First-principles data

Crystal, Symmetry, Functional, Bulk modulus [GPa]
Rb2Ba22Si8O39, P2/m, r2SCAN, 76
orthorhombic PbGa2O4, Ama2, r2SCAN, 67
LiB24N24, P2/m, r2SCAN+D4, 143
rhombohedral Sc6Hf21C25, R-3m, PBEsol, 210
triclinic La19Ni11O40, P1, r2SCAN+U, 135
hexagonal TaIr7, P-6m2, r2SCAN, 359
tetragonal Ba9Sc2Hf6O23F2, I4/mmm, r2SCAN, 142
tetragonal ScHfSn, P4/nmm, r2SCAN, 88